First-principles data

According to HSE06, the (11-20) surface of Sc4Pt2AuAg (R-3m) (4.7 Å thick) (remark: doubtful: it includes the strain energy of another functional's geometry) has a surface formation energy of 1.16 J/m2. According to HSE06, the (001) surface of CaPtSi (P2_13) (9.5 Å thick) (remark: doubtful: it includes the strain energy of another functional's geometry) has a surface formation energy of 1.37 J/m2. At the r2SCAN+rVV10 level, the (110) surface of Fe2CoPt3 (P2/m) (9.2 Å thick) (remark: doubtful: it includes the strain energy of another functional's geometry) shows a surface formation energy of 2.51 J/m2. According to PBEsol, the (11-20) surface of MgCd4Te5 (R3m) (9.2 Å film) has a surface formation energy of 0.28 J/m2. At the r2SCAN level, the (110) surface of Mg5Pd4Sn (P4/mmm) (8.8 Å thick) shows a surface formation energy of 1.05 J/m2. According to r2SCAN+SOC, the (010) surface of CuGe2As3 (Imm2) (17.7 Å thick) has a surface formation energy of 0.75 J/m2. According to PET-MAD-S 1.6 (machine-learned potential), the (10-10) surface of Y3Zn2Ga (P-3m1) (8.6 Å film) has a surface formation energy of 1.19 J/m2. According to HSE06, the (110) surface of Nb3W2Mo (P4mm) (4.5 Å thick) (remark: doubtful: it includes the strain energy of another functional's geometry) has a surface formation energy of 2.99 J/m2.